DFT results

compound; space group; system; theory; remark; surface energy [J/m2]
Sb(N3)3; P-1; (100) surface; r²SCAN+rVV10; -; 0.18
Cu₂In₂Te₃S; C2, No. 5; (111̄) surface plane; r²SCAN+rVV10; -; 0.49
MoBe; Cmcm; (021) surface; DFT-r2SCAN; -; 3.36
V10Ge3Si3; Fmm2; (111) surface; DFT-r2SCAN; -; 1.98
Fe5Ni3; Cmmm; (021) surface; DFT-r2SCAN; -; 2.29
Y₃GeS₂; P3̄m1, No. 164; (101̄2) surface plane; r²SCAN+rVV10; -; 0.89
Hf₁₄ZrMoO₃₂; P1, No. 1; (101̄) surface plane; DFT-r2SCAN; -; 1.59
La27Pt17Cu; P1; (101) surface; DFT-r2SCAN; -; 0.82
Pt2Al; Pnma; (210) surface; DFT-r2SCAN; -; 1.67
LaCu₃Se₃; P3̄1m, No. 162; (112̄1) surface plane; DFT-r2SCAN; -; 0.33
scheelite-type BaWO4; I41/a; (001) surface; DFT-r2SCAN; -; 0.45
TiTc; Pm-3m; (210) surface; DFT-r2SCAN; -; 2.82
TiTe₅; Cmcm, No. 63; (010) surface plane; r²SCAN+rVV10; -; 0.15
rubidium metazirconate (Rb₂ZrO₃); Pnma, No. 62; (010) surface plane; r²SCAN+rVV10; -; 0.54
Tb₂Ir₂Cu; Immm, No. 71; (001) surface plane; DFT-r2SCAN; -; 1.44
MnAl₂Si; P4₂nm, No. 102; (212) surface plane, nonmagnetic calculation; DFT-r2SCAN; may be polar; 1.77